DFT results

HISS run on substitutional Zn on an Hf site near the amorphous HfO2/amorphous In3GaZn2O8 interface, 6-coordinated site (all O) in amorphous HfO2, 1.7 Å away from interface 2 (remark: one site in one model; a metastable level in HSE06; involves a charge at which the stack's own anions bond to each other; the same calculation in HSE06 missed its lab check) finished: thermodynamic charge-state transition energy (+1/0) measured from the valence band top of amorphous In3GaZn2O8 = 1.28 eV, thermodynamic charge-state transition energy (0/-1) measured from the valence band top of amorphous In3GaZn2O8 = 2.61 eV